Relaxed structures from a DFT study of these cases:
- (1-ethyl-1,4-cyclohexadiene)(ethylbenzene)ruthenium adsorbed on bare Cu(111)
- the reaction Ru(PhEt)(Et-chd) → Ru(Et-chd)* + PhEt* (Ru(PhEt)(Et-chd) = (1-ethyl-1,4-cyclohexadiene)(ethylbenzene)ruthenium) on bare Cu(111)
- the reaction Ru(PhEt)(Et-chd) → RuC8H12* + C8H10* (Ru(PhEt)(Et-chd) = (1-ethyl-1,4-cyclohexadiene)(ethylbenzene)ruthenium) on bare Cu(111)
- the reaction Ru(PhEt)(Et-chd) → Ru(PhEt)* + Et-chd* (Ru(PhEt)(Et-chd) = (1-ethyl-1,4-cyclohexadiene)(ethylbenzene)ruthenium) on bare Cu(111)
- the reaction Ru(PhEt)(Et-chd) → C16H21Ru* + H* (by C-H scission; Ru(PhEt)(Et-chd) = (1-ethyl-1,4-cyclohexadiene)(ethylbenzene)ruthenium) on bare Cu(111)

They can include metastable forms and reference structures, such as a clean host or a free molecule. Learned potentials proposed many of the starting structures, and made any amorphous part.

A slab (C16Cu108H22Ru), relaxed in r2SCAN+rVV10 with the first 54 atoms held:
147
Lattice="13.0813 0 0 -6.5407 11.3288 0 0 0 30" pbc="T T F"
Cu 2.907 0 6
Cu 7.267 0 6
Cu 11.628 0 6
Cu 0.727 1.259 6
Cu 5.087 1.259 6
Cu 9.448 1.259 6
Cu -1.454 2.518 6
Cu 2.907 2.518 6
Cu 7.267 2.518 6
Cu 0.727 3.776 6
Cu 5.087 3.776 6
Cu 9.448 3.776 6
Cu -1.454 5.035 6
Cu 2.907 5.035 6
Cu 7.267 5.035 6
Cu -3.634 6.294 6
Cu 0.727 6.294 6
Cu 5.087 6.294 6
Cu -1.454 7.552 6
Cu 2.907 7.552 6
Cu 7.267 7.552 6
Cu -3.634 8.811 6
Cu 0.727 8.811 6
Cu 5.087 8.811 6
Cu -5.814 10.07 6
Cu -1.454 10.07 6
Cu 2.907 10.07 6
Cu 1.454 0 8.056
Cu 5.814 0 8.056
Cu 10.174 0 8.056
Cu -0.727 1.259 8.056
Cu 3.634 1.259 8.056
Cu 7.994 1.259 8.056
Cu 1.454 2.518 8.056
Cu 5.814 2.518 8.056
Cu 10.174 2.518 8.056
Cu -0.727 3.776 8.056
Cu 3.634 3.776 8.056
Cu 7.994 3.776 8.056
Cu -2.907 5.035 8.056
Cu 1.454 5.035 8.056
Cu 5.814 5.035 8.056
Cu -0.727 6.294 8.056
Cu 3.634 6.294 8.056
Cu 7.994 6.294 8.056
Cu -2.907 7.552 8.056
Cu 1.454 7.552 8.056
Cu 5.814 7.552 8.056
Cu -5.087 8.811 8.056
Cu -0.727 8.811 8.056
Cu 3.634 8.811 8.056
Cu -2.907 10.07 8.056
Cu 1.454 10.07 8.056
Cu 5.814 10.07 8.056
Cu 4.358 0.002 10.099
Cu 2.179 1.259 10.1
Cu 6.54 1.256 10.1
Cu 10.896 1.252 10.096
Cu -0.003 2.513 10.095
Cu 4.362 2.517 10.1
Cu 8.719 2.511 10.095
Cu -2.177 3.778 10.115
Cu 2.186 3.776 10.094
Cu 6.542 3.773 10.099
Cu -0.005 5.036 10.117
Cu 4.367 5.034 10.096
Cu 8.719 5.032 10.096
Cu -2.177 6.287 10.107
Cu 2.178 6.29 10.108
Cu 6.541 6.292 10.099
Cu 0.003 7.547 10.103
Cu 4.362 7.55 10.098
Cu -4.362 7.556 10.093
Cu -2.186 8.82 10.085
Cu 2.181 8.809 10.099
Cu 6.538 8.812 10.098
Cu -4.365 10.075 10.098
Cu -0.003 10.07 10.097
Cu 4.357 10.066 10.1
Cu 2.177 11.324 10.1
Cu 6.536 11.327 10.099
Cu 7.265 -0.001 12.142
Cu 0.729 1.244 12.139
Cu 5.087 1.257 12.14
Cu 9.443 1.252 12.138
Cu 2.915 2.509 12.139
Cu 7.263 2.512 12.14
Cu 11.627 2.491 12.127
Cu 0.746 3.748 12.106
Cu 5.09 3.773 12.14
Cu 9.428 3.765 12.124
Cu 2.921 5.027 12.129
Cu 7.262 5.032 12.137
Cu 5.088 6.291 12.14
Cu 9.427 6.3 12.118
Cu -1.47 7.589 12.098
Cu 2.915 7.556 12.138
Cu 7.259 7.553 12.134
Cu -3.641 8.818 12.13
Cu 0.728 8.823 12.132
Cu 5.085 8.809 12.14
Cu -1.457 10.078 12.139
Cu 2.906 10.068 12.142
Cu 7.264 10.068 12.139
Cu -3.635 11.327 12.142
Cu 5.084 11.318 12.14
Cu -1.46 5.027 12.173
Cu 0.738 6.298 12.153
H -1.936 5.499 14.042
H 0.377 6.692 14.182
H -0.57 2.916 14.648
C -1.086 5.073 14.604
H 9.133 6.817 14.64
C 0.172 5.754 14.716
H 1.644 4.099 14.821
H -2.08 8.516 15.038
H 7.019 8.011 15.095
H 10.88 3.332 15.201
C -1.164 3.681 15.187
H -4.693 9.094 15.341
C 1.284 4.979 15.387
H 2.145 5.628 15.562
C 8.839 6.996 15.685
C 7.895 8.196 15.723
H 8.324 6.092 16.022
C -1.971 8.064 16.021
Ru -1.006 6.134 16.445
H -0.071 9.039 16.419
C -3.008 7.211 16.508
C -0.679 3.982 16.596
H 11.91 1.274 16.704
C 0.567 4.649 16.682
H 7.554 8.401 16.74
C -0.821 8.358 16.803
C -0.827 1.717 17.641
H 1.109 4.659 17.623
H 0.261 1.621 17.673
C -1.244 3.187 17.737
H 10.744 3.255 17.728
C -2.812 6.569 17.745
C -0.637 7.713 18.036
H 9.521 5.879 18.117
H 11.835 1.132 18.462
C -1.604 6.765 18.472
H 0.256 7.888 18.621
H -0.903 3.612 18.686
H -1.44 6.218 19.391

A slab (C16Cu108H22Ru), relaxed in r2SCAN+rVV10 with the first 54 atoms held:
147
Lattice="13.0813 0 0 -6.5407 11.3288 0 0 0 30" pbc="T T F"
Cu 2.907 0 6
Cu 7.267 0 6
Cu 11.628 0 6
Cu 0.727 1.259 6
Cu 5.087 1.259 6
Cu 9.448 1.259 6
Cu -1.454 2.518 6
Cu 2.907 2.518 6
Cu 7.267 2.518 6
Cu 0.727 3.776 6
Cu 5.087 3.776 6
Cu 9.448 3.776 6
Cu -1.454 5.035 6
Cu 2.907 5.035 6
Cu 7.267 5.035 6
Cu -3.634 6.294 6
Cu 0.727 6.294 6
Cu 5.087 6.294 6
Cu -1.454 7.552 6
Cu 2.907 7.552 6
Cu 7.267 7.552 6
Cu -3.634 8.811 6
Cu 0.727 8.811 6
Cu 5.087 8.811 6
Cu -5.814 10.07 6
Cu -1.454 10.07 6
Cu 2.907 10.07 6
Cu 1.454 0 8.056
Cu 5.814 0 8.056
Cu 10.174 0 8.056
Cu -0.727 1.259 8.056
Cu 3.634 1.259 8.056
Cu 7.994 1.259 8.056
Cu 1.454 2.518 8.056
Cu 5.814 2.518 8.056
Cu 10.174 2.518 8.056
Cu -0.727 3.776 8.056
Cu 3.634 3.776 8.056
Cu 7.994 3.776 8.056
Cu -2.907 5.035 8.056
Cu 1.454 5.035 8.056
Cu 5.814 5.035 8.056
Cu -0.727 6.294 8.056
Cu 3.634 6.294 8.056
Cu 7.994 6.294 8.056
Cu -2.907 7.552 8.056
Cu 1.454 7.552 8.056
Cu 5.814 7.552 8.056
Cu -5.087 8.811 8.056
Cu -0.727 8.811 8.056
Cu 3.634 8.811 8.056
Cu -2.907 10.07 8.056
Cu 1.454 10.07 8.056
Cu 5.814 10.07 8.056
Cu 4.356 0.003 10.097
Cu 13.079 -0.001 10.099
Cu 2.178 1.259 10.1
Cu 6.538 1.256 10.101
Cu 10.897 1.253 10.098
Cu -0.004 2.515 10.098
Cu 4.36 2.516 10.1
Cu 8.717 2.51 10.097
Cu 2.18 3.774 10.097
Cu 6.54 3.772 10.099
Cu 10.899 3.771 10.099
Cu -0.001 5.037 10.114
Cu 4.366 5.034 10.094
Cu 8.719 5.029 10.094
Cu -2.178 6.293 10.11
Cu 2.178 6.293 10.103
Cu 6.543 6.291 10.098
Cu 0 7.547 10.112
Cu -4.362 7.554 10.095
Cu 4.368 7.551 10.093
Cu -2.18 8.811 10.101
Cu 2.183 8.811 10.093
Cu 6.54 8.812 10.098
Cu -4.363 10.073 10.096
Cu -0.003 10.071 10.095
Cu 4.36 10.068 10.1
Cu 2.178 11.326 10.101
Cu 2.905 0 12.139
Cu 7.266 0.002 12.143
Cu 0.725 1.252 12.14
Cu 5.085 1.258 12.141
Cu 9.445 1.254 12.142
Cu 2.908 2.512 12.139
Cu 7.264 2.513 12.14
Cu 11.623 2.503 12.133
Cu 0.73 3.758 12.13
Cu 5.088 3.772 12.139
Cu 9.438 3.764 12.131
Cu -1.469 5.015 12.138
Cu 2.921 5.025 12.12
Cu 7.261 5.029 12.135
Cu 5.089 6.291 12.138
Cu 9.429 6.289 12.117
Cu -1.464 7.563 12.146
Cu 2.924 7.559 12.117
Cu 7.26 7.553 12.132
Cu -3.643 8.817 12.128
Cu 0.736 8.829 12.115
Cu 5.09 8.811 12.141
Cu -1.456 10.079 12.131
Cu 2.91 10.071 12.142
Cu 7.264 10.069 12.138
Cu 5.086 11.325 12.141
Cu 0.741 6.29 12.157
H 9.121 6.189 14.432
H 0.94 8.181 14.715
H 1.925 5.897 14.784
C 0.848 6.019 14.83
C 0.285 7.319 14.799
H -3.771 8.623 14.873
C 0.007 4.888 15.04
C -1.115 7.514 14.978
H -1.519 8.519 14.982
H 0.425 3.888 15.064
C -1.398 5.088 15.146
C -1.973 6.385 15.151
H -2.043 4.233 15.32
C -3.455 6.528 15.357
C -3.942 7.925 15.699
H 8.065 7.914 15.888
H 9.316 5.812 16.124
H 0.157 9.625 16.448
H -3.437 8.318 16.585
Ru -0.345 6.314 16.7
H 1.548 10.623 16.882
H 2.283 8.304 17.067
C 0.833 9.892 17.262
C 1.558 8.665 17.805
H 2.195 5.998 17.862
H 0.241 10.386 18.034
C 1.188 6.189 18.224
C 0.683 7.509 18.216
H -1.579 4.459 18.413
H -2.519 6.797 18.414
C -0.928 5.319 18.529
C -1.452 6.629 18.525
H 2.15 8.968 18.681
H 0.856 4.152 18.837
H -1.002 8.707 18.841
C 0.477 5.149 19.063
C -0.563 7.733 19.057
H -0.378 7.684 20.144
H 0.569 5.304 20.152

A slab (C16Cu108H22Ru), relaxed in r2SCAN+rVV10 with the first 54 atoms held:
147
Lattice="13.0813 0 0 -6.5407 11.3288 0 0 0 30" pbc="T T F"
Cu 2.907 0 6
Cu 7.267 0 6
Cu 11.628 0 6
Cu 0.727 1.259 6
Cu 5.087 1.259 6
Cu 9.448 1.259 6
Cu -1.454 2.518 6
Cu 2.907 2.518 6
Cu 7.267 2.518 6
Cu 0.727 3.776 6
Cu 5.087 3.776 6
Cu 9.448 3.776 6
Cu -1.454 5.035 6
Cu 2.907 5.035 6
Cu 7.267 5.035 6
Cu -3.634 6.294 6
Cu 0.727 6.294 6
Cu 5.087 6.294 6
Cu -1.454 7.552 6
Cu 2.907 7.552 6
Cu 7.267 7.552 6
Cu -3.634 8.811 6
Cu 0.727 8.811 6
Cu 5.087 8.811 6
Cu -5.814 10.07 6
Cu -1.454 10.07 6
Cu 2.907 10.07 6
Cu 1.454 0 8.056
Cu 5.814 0 8.056
Cu 10.174 0 8.056
Cu -0.727 1.259 8.056
Cu 3.634 1.259 8.056
Cu 7.994 1.259 8.056
Cu 1.454 2.518 8.056
Cu 5.814 2.518 8.056
Cu 10.174 2.518 8.056
Cu -0.727 3.776 8.056
Cu 3.634 3.776 8.056
Cu 7.994 3.776 8.056
Cu -2.907 5.035 8.056
Cu 1.454 5.035 8.056
Cu 5.814 5.035 8.056
Cu -0.727 6.294 8.056
Cu 3.634 6.294 8.056
Cu 7.994 6.294 8.056
Cu -2.907 7.552 8.056
Cu 1.454 7.552 8.056
Cu 5.814 7.552 8.056
Cu -5.087 8.811 8.056
Cu -0.727 8.811 8.056
Cu 3.634 8.811 8.056
Cu -2.907 10.07 8.056
Cu 1.454 10.07 8.056
Cu 5.814 10.07 8.056
Cu 2.18 1.258 10.1
Cu 6.539 1.256 10.099
Cu 10.9 1.254 10.098
Cu 0.001 2.514 10.094
Cu 4.361 2.515 10.1
Cu 8.72 2.515 10.103
Cu 2.186 3.775 10.096
Cu 6.54 3.775 10.099
Cu 10.9 3.773 10.1
Cu 0.003 5.033 10.09
Cu 4.363 5.034 10.1
Cu 8.721 5.033 10.106
Cu -2.181 6.294 10.099
Cu 2.184 6.292 10.097
Cu 6.54 6.294 10.1
Cu -0.001 7.553 10.096
Cu 4.362 7.552 10.101
Cu 8.718 7.555 10.098
Cu -2.182 8.812 10.099
Cu 2.18 8.809 10.1
Cu 6.539 8.813 10.099
Cu -4.362 10.071 10.1
Cu -0.003 10.068 10.098
Cu 4.36 10.068 10.101
Cu -2.182 11.327 10.1
Cu 2.177 11.324 10.099
Cu 6.54 11.327 10.1
Cu 9.448 1.248 12.131
Cu 0.728 1.254 12.14
Cu 5.085 1.255 12.139
Cu -1.445 2.506 12.129
Cu 2.907 2.514 12.14
Cu 7.261 2.514 12.134
Cu 0.732 3.768 12.118
Cu 5.083 3.773 12.137
Cu 9.447 3.768 12.137
Cu -1.444 5.037 12.118
Cu 2.907 5.032 12.136
Cu 7.259 5.033 12.136
Cu -3.635 6.304 12.128
Cu 0.731 6.296 12.119
Cu 5.085 6.292 12.141
Cu -1.451 7.555 12.136
Cu 2.908 7.55 12.14
Cu 7.263 7.554 12.135
Cu -3.634 8.815 12.138
Cu 0.726 8.812 12.136
Cu 5.086 8.81 12.141
Cu -1.455 10.069 12.14
Cu 2.907 10.065 12.139
Cu 7.266 10.069 12.14
Cu -3.635 11.328 12.14
Cu 0.723 11.323 12.136
Cu 5.087 11.324 12.142
H 10.208 3.955 14.173
H 0.378 5.112 14.397
H -3.603 6.305 14.555
H 8.203 1.556 14.725
H -0.213 7.483 14.842
H 10.694 1.745 15.102
H 2.269 7.219 15.108
H 0.144 2.773 15.205
C 9.839 4.269 15.16
H 8.036 5.552 15.263
C 9.14 5.598 15.325
H 8.888 0.057 15.362
H 1.761 8.889 15.364
C 0.237 4.924 15.461
C 8.69 1.106 15.597
C 0.236 7.421 15.842
C 1.694 7.876 15.767
C 9.985 1.85 15.933
C 0.107 3.588 15.921
C 9.731 3.307 16.19
C 0.114 6.013 16.343
H 7.981 1.143 16.428
H -0.336 8.093 16.488
Ru -1.697 4.662 16.612
C -3.391 6 16.676
H 10.45 1.388 16.811
H 2.167 7.863 16.752
H -3.184 7.043 16.891
H 7.824 3.809 17.192
C -0.01 3.316 17.311
C 8.907 3.734 17.393
H -0.063 2.294 17.663
C 9.575 5.053 17.72
C -0.126 5.725 17.72
H 9.043 3.022 18.21
C -0.126 4.388 18.209
H -0.279 6.546 18.411
H 9.693 5.359 18.754
H -0.27 4.202 19.266

A slab (C16Cu108H22Ru), relaxed in r2SCAN+rVV10 with the first 54 atoms held:
147
Lattice="13.0813 0 0 -6.5407 11.3288 0 0 0 30" pbc="T T F"
Cu 2.907 0 6
Cu 7.267 0 6
Cu 11.628 0 6
Cu 0.727 1.259 6
Cu 5.087 1.259 6
Cu 9.448 1.259 6
Cu -1.454 2.518 6
Cu 2.907 2.518 6
Cu 7.267 2.518 6
Cu 0.727 3.776 6
Cu 5.087 3.776 6
Cu 9.448 3.776 6
Cu -1.454 5.035 6
Cu 2.907 5.035 6
Cu 7.267 5.035 6
Cu -3.634 6.294 6
Cu 0.727 6.294 6
Cu 5.087 6.294 6
Cu -1.454 7.552 6
Cu 2.907 7.552 6
Cu 7.267 7.552 6
Cu -3.634 8.811 6
Cu 0.727 8.811 6
Cu 5.087 8.811 6
Cu -5.814 10.07 6
Cu -1.454 10.07 6
Cu 2.907 10.07 6
Cu 1.454 0 8.056
Cu 5.814 0 8.056
Cu 10.174 0 8.056
Cu -0.727 1.259 8.056
Cu 3.634 1.259 8.056
Cu 7.994 1.259 8.056
Cu 1.454 2.518 8.056
Cu 5.814 2.518 8.056
Cu 10.174 2.518 8.056
Cu -0.727 3.776 8.056
Cu 3.634 3.776 8.056
Cu 7.994 3.776 8.056
Cu -2.907 5.035 8.056
Cu 1.454 5.035 8.056
Cu 5.814 5.035 8.056
Cu -0.727 6.294 8.056
Cu 3.634 6.294 8.056
Cu 7.994 6.294 8.056
Cu -2.907 7.552 8.056
Cu 1.454 7.552 8.056
Cu 5.814 7.552 8.056
Cu -5.087 8.811 8.056
Cu -0.727 8.811 8.056
Cu 3.634 8.811 8.056
Cu -2.907 10.07 8.056
Cu 1.454 10.07 8.056
Cu 5.814 10.07 8.056
Cu 4.356 0.003 10.097
Cu 13.079 0 10.099
Cu 2.178 1.259 10.1
Cu 6.538 1.257 10.1
Cu 10.897 1.253 10.098
Cu -0.003 2.515 10.099
Cu 4.36 2.516 10.1
Cu 8.717 2.51 10.097
Cu 2.18 3.774 10.098
Cu 6.54 3.772 10.099
Cu 10.899 3.771 10.098
Cu 0 5.037 10.112
Cu 4.365 5.034 10.095
Cu 8.719 5.029 10.094
Cu -2.178 6.293 10.109
Cu 2.178 6.293 10.103
Cu 6.543 6.291 10.098
Cu -0.001 7.547 10.114
Cu -4.362 7.554 10.095
Cu 4.368 7.551 10.092
Cu -2.18 8.811 10.101
Cu 2.183 8.81 10.093
Cu 6.541 8.812 10.098
Cu -4.363 10.074 10.096
Cu -0.003 10.071 10.095
Cu 4.361 10.068 10.1
Cu 2.178 11.326 10.101
Cu 2.905 0 12.14
Cu 7.267 0.002 12.142
Cu 0.725 1.253 12.14
Cu 5.085 1.258 12.141
Cu 9.445 1.254 12.141
Cu 2.908 2.513 12.139
Cu 7.265 2.513 12.14
Cu 11.624 2.505 12.135
Cu 0.731 3.76 12.132
Cu 5.089 3.772 12.14
Cu 9.439 3.764 12.131
Cu -1.467 5.014 12.133
Cu 2.921 5.025 12.122
Cu 7.261 5.028 12.134
Cu 5.09 6.291 12.138
Cu 9.429 6.287 12.115
Cu -1.466 7.562 12.149
Cu 2.925 7.558 12.116
Cu 7.26 7.553 12.132
Cu -3.644 8.818 12.127
Cu 0.737 8.829 12.115
Cu 5.09 8.811 12.14
Cu -1.456 10.08 12.13
Cu 2.911 10.071 12.14
Cu 7.264 10.07 12.138
Cu 5.086 11.325 12.14
Cu 0.741 6.286 12.158
H 9.123 6.156 14.407
H 0.847 8.318 14.708
C 0.854 6.149 14.826
H 1.934 6.071 14.771
C 0.234 7.427 14.809
C -1.186 7.559 14.929
H -1.635 8.543 14.897
H -3.867 8.586 14.906
H 0.528 4.023 15.149
C 0.068 5.003 15.089
C -1.345 5.145 15.245
C -1.988 6.409 15.152
C -3.475 6.494 15.344
H -1.944 4.27 15.471
C -4.013 7.864 15.716
H 7.995 7.811 15.903
H 9.317 5.749 16.092
H -0.453 9.848 16.213
H -3.521 8.251 16.612
Ru -0.355 6.464 16.713
H 0.346 11.2 17.012
H 1.736 9.139 17.202
C -0.122 10.228 17.179
H 2.195 6.882 17.838
C 0.859 9.27 17.844
H -1.009 10.394 17.793
C 1.182 6.784 18.216
C 0.332 7.911 18.223
H -0.99 4.348 18.443
C -0.602 5.355 18.545
H -2.546 6.332 18.462
C -1.473 6.469 18.548
H 1.442 4.734 18.823
H 1.232 9.739 18.768
H -1.614 8.59 18.872
C 0.802 5.585 19.059
C -0.918 7.775 19.075
H 0.865 5.76 20.147
H -0.712 7.779 20.16

A slab (C16Cu108H22Ru), relaxed in r2SCAN+rVV10 with the first 54 atoms held:
147
Lattice="13.0813 0 0 -6.5407 11.3288 0 0 0 30" pbc="T T F"
Cu 2.907 0 6
Cu 7.267 0 6
Cu 11.628 0 6
Cu 0.727 1.259 6
Cu 5.087 1.259 6
Cu 9.448 1.259 6
Cu -1.454 2.518 6
Cu 2.907 2.518 6
Cu 7.267 2.518 6
Cu 0.727 3.776 6
Cu 5.087 3.776 6
Cu 9.448 3.776 6
Cu -1.454 5.035 6
Cu 2.907 5.035 6
Cu 7.267 5.035 6
Cu -3.634 6.294 6
Cu 0.727 6.294 6
Cu 5.087 6.294 6
Cu -1.454 7.552 6
Cu 2.907 7.552 6
Cu 7.267 7.552 6
Cu -3.634 8.811 6
Cu 0.727 8.811 6
Cu 5.087 8.811 6
Cu -5.814 10.07 6
Cu -1.454 10.07 6
Cu 2.907 10.07 6
Cu 1.454 0 8.056
Cu 5.814 0 8.056
Cu 10.174 0 8.056
Cu -0.727 1.259 8.056
Cu 3.634 1.259 8.056
Cu 7.994 1.259 8.056
Cu 1.454 2.518 8.056
Cu 5.814 2.518 8.056
Cu 10.174 2.518 8.056
Cu -0.727 3.776 8.056
Cu 3.634 3.776 8.056
Cu 7.994 3.776 8.056
Cu -2.907 5.035 8.056
Cu 1.454 5.035 8.056
Cu 5.814 5.035 8.056
Cu -0.727 6.294 8.056
Cu 3.634 6.294 8.056
Cu 7.994 6.294 8.056
Cu -2.907 7.552 8.056
Cu 1.454 7.552 8.056
Cu 5.814 7.552 8.056
Cu -5.087 8.811 8.056
Cu -0.727 8.811 8.056
Cu 3.634 8.811 8.056
Cu -2.907 10.07 8.056
Cu 1.454 10.07 8.056
Cu 5.814 10.07 8.056
Cu 4.358 0.001 10.1
Cu 8.716 0.002 10.094
Cu 2.178 1.256 10.097
Cu 6.538 1.26 10.099
Cu 10.898 1.254 10.098
Cu -0.004 2.511 10.093
Cu 4.361 2.516 10.097
Cu 8.72 2.516 10.1
Cu 2.18 3.774 10.098
Cu 6.543 3.776 10.098
Cu 10.899 3.772 10.096
Cu -0.001 5.034 10.103
Cu 4.361 5.034 10.1
Cu 8.722 5.033 10.1
Cu -2.183 6.292 10.095
Cu 2.179 6.296 10.129
Cu 6.545 6.293 10.096
Cu -0.001 7.549 10.103
Cu -4.358 7.552 10.1
Cu 4.358 7.55 10.105
Cu -2.182 8.813 10.096
Cu 2.182 8.806 10.106
Cu 6.544 8.808 10.095
Cu -4.361 10.069 10.101
Cu -0.003 10.073 10.094
Cu 4.361 10.069 10.094
Cu 6.539 11.324 10.099
Cu 7.266 0.002 12.136
Cu 11.629 0.001 12.14
Cu 0.726 1.25 12.134
Cu 5.087 1.255 12.14
Cu 9.445 1.259 12.139
Cu 2.911 2.505 12.131
Cu 7.267 2.514 12.139
Cu 11.621 2.511 12.132
Cu 0.722 3.759 12.116
Cu 5.093 3.766 12.134
Cu 9.443 3.772 12.139
Cu -1.47 5.029 12.128
Cu 2.916 5.015 12.137
Cu 7.269 5.031 12.139
Cu 5.101 6.288 12.125
Cu 9.443 6.291 12.14
Cu -1.472 7.553 12.127
Cu 7.269 7.551 12.138
Cu -3.637 8.81 12.14
Cu 0.716 8.823 12.116
Cu 5.101 8.821 12.123
Cu -5.812 10.069 12.14
Cu -1.458 10.07 12.137
Cu 2.911 10.088 12.118
Cu -3.635 11.326 12.14
Cu 0.704 6.286 12.155
Cu 2.921 7.564 12.167
H 0.687 3.408 14.4
H 3.441 8.619 14.74
C 2.878 7.695 14.807
H 0.929 8.672 14.818
H -1.437 4.577 14.926
C 0.695 6.511 14.948
C 1.451 7.721 14.875
H 4.624 6.42 14.977
C 3.54 6.459 14.966
H -0.386 6.569 14.972
C 1.35 5.276 15.159
C 2.784 5.273 15.187
C 0.611 3.984 15.344
H 3.304 4.339 15.37
C -0.852 4.114 15.728
H -1.285 3.131 15.911
H 1.153 3.384 16.081
H -0.969 4.719 16.631
Ru 2.118 6.711 16.703
H -0.244 9.018 17.15
H -1.095 7.507 17.447
H 2.138 9.289 17.846
C -0.426 8.245 17.903
C 2.102 8.271 18.224
H 4.193 5.747 18.334
C 0.871 7.588 18.278
H 2 4.508 18.441
C 2.029 5.589 18.536
C 3.261 6.283 18.475
H 4.195 8.208 18.726
H -2.061 9.326 18.847
H -0.077 5.778 18.958
C 3.27 7.703 19.003
C 0.851 6.329 19.128
C -1.113 8.863 19.124
H -0.478 9.626 19.578
H -1.319 8.105 19.882
H 3.16 7.78 20.098
H 0.93 6.518 20.212

A slab (C16Cu108H22Ru), relaxed in r2SCAN+rVV10 with the first 54 atoms held:
147
Lattice="13.0813 0 0 -6.5407 11.3288 0 0 0 30" pbc="T T F"
Cu 2.907 0 6
Cu 7.267 0 6
Cu 11.628 0 6
Cu 0.727 1.259 6
Cu 5.087 1.259 6
Cu 9.448 1.259 6
Cu -1.454 2.518 6
Cu 2.907 2.518 6
Cu 7.267 2.518 6
Cu 0.727 3.776 6
Cu 5.087 3.776 6
Cu 9.448 3.776 6
Cu -1.454 5.035 6
Cu 2.907 5.035 6
Cu 7.267 5.035 6
Cu -3.634 6.294 6
Cu 0.727 6.294 6
Cu 5.087 6.294 6
Cu -1.454 7.552 6
Cu 2.907 7.552 6
Cu 7.267 7.552 6
Cu -3.634 8.811 6
Cu 0.727 8.811 6
Cu 5.087 8.811 6
Cu -5.814 10.07 6
Cu -1.454 10.07 6
Cu 2.907 10.07 6
Cu 1.454 0 8.056
Cu 5.814 0 8.056
Cu 10.174 0 8.056
Cu -0.727 1.259 8.056
Cu 3.634 1.259 8.056
Cu 7.994 1.259 8.056
Cu 1.454 2.518 8.056
Cu 5.814 2.518 8.056
Cu 10.174 2.518 8.056
Cu -0.727 3.776 8.056
Cu 3.634 3.776 8.056
Cu 7.994 3.776 8.056
Cu -2.907 5.035 8.056
Cu 1.454 5.035 8.056
Cu 5.814 5.035 8.056
Cu -0.727 6.294 8.056
Cu 3.634 6.294 8.056
Cu 7.994 6.294 8.056
Cu -2.907 7.552 8.056
Cu 1.454 7.552 8.056
Cu 5.814 7.552 8.056
Cu -5.087 8.811 8.056
Cu -0.727 8.811 8.056
Cu 3.634 8.811 8.056
Cu -2.907 10.07 8.056
Cu 1.454 10.07 8.056
Cu 5.814 10.07 8.056
Cu -0.001 0.001 10.099
Cu 2.18 1.258 10.099
Cu 6.536 1.252 10.097
Cu 10.9 1.257 10.101
Cu 0.003 2.517 10.098
Cu 4.359 2.514 10.1
Cu 8.718 2.514 10.102
Cu 2.181 3.775 10.101
Cu 6.538 3.773 10.101
Cu 10.9 3.774 10.099
Cu 0.004 5.033 10.097
Cu 4.359 5.033 10.1
Cu 8.719 5.032 10.103
Cu -2.181 6.291 10.095
Cu 2.182 6.292 10.1
Cu 6.537 6.295 10.098
Cu 0.003 7.55 10.096
Cu 4.358 7.553 10.099
Cu 8.718 7.554 10.098
Cu -2.182 8.811 10.096
Cu 2.179 8.808 10.099
Cu 6.538 8.813 10.099
Cu -4.363 10.071 10.099
Cu -0.001 10.066 10.099
Cu 4.358 10.07 10.1
Cu -2.182 11.326 10.1
Cu 2.177 11.324 10.099
Cu 2.904 -0.001 12.139
Cu 9.445 1.248 12.133
Cu 0.727 1.256 12.14
Cu 5.082 1.254 12.14
Cu -1.445 2.514 12.13
Cu 2.903 2.514 12.141
Cu 7.257 2.506 12.13
Cu 0.727 3.774 12.141
Cu 5.078 3.771 12.136
Cu 9.448 3.764 12.129
Cu -1.446 5.034 12.126
Cu 2.904 5.032 12.141
Cu 7.253 5.039 12.125
Cu -3.634 6.302 12.124
Cu 0.727 6.291 12.14
Cu 5.078 6.294 12.136
Cu 2.903 7.55 12.14
Cu -1.45 7.553 12.121
Cu 7.263 7.554 12.136
Cu -3.636 8.815 12.132
Cu 0.725 8.808 12.139
Cu 5.084 8.809 12.139
Cu -1.455 10.069 12.137
Cu 2.904 10.063 12.137
Cu 7.264 10.07 12.138
Cu 0.723 11.323 12.139
Cu 5.088 11.323 12.137
H 9.604 4.22 14.14
H 7.3 5.112 14.493
H -2.049 7.366 14.47
H 10.103 1.072 14.709
H -3.638 9.036 14.691
H -1.512 3.116 15.037
C 9.099 4.1 15.11
H 7.423 7.652 15.145
H 6.966 3.501 15.157
H 11.711 0.652 15.309
C 7.624 4.386 15.253
H 7.065 9.378 15.296
H -0.588 5.602 15.423
C -2.117 7.132 15.531
C 10.783 1.171 15.564
C 7.628 8.55 15.734
C -3.961 8.857 15.725
C 11.043 2.646 15.878
C 9.759 3.383 16.136
C -1.279 6.128 16.074
C -3.085 7.784 16.313
H -3.773 9.793 16.264
H 10.324 0.656 16.411
C 7.636 5.038 16.618
Ru 9.748 5.508 16.594
H -1.377 2.718 16.749
H 7.254 8.382 16.747
H 6.945 5.842 16.844
H 8.148 2.198 17.087
C 8.887 2.985 17.315
C -1.294 5.863 17.472
C 8.285 4.331 17.656
C -3.174 7.414 17.692
H -0.612 5.14 17.901
H 9.513 2.624 18.134
C -2.236 6.523 18.279
H -3.936 7.867 18.316
H 8.104 4.595 18.693
H -2.296 6.302 19.337
